{"compound": "Nb14WFe", "space_group": "#123", "method": "PBEsol", "density of states within about 0.4 eV of the Fermi level [states/eV per atom]": 1.136}
{"compound": "Ti2PtSiGe", "space_group": "Pmc21", "method": "rev-vdW-DF2", "density of states within about 0.4 eV of the Fermi level [states/eV per atom]": 0.664}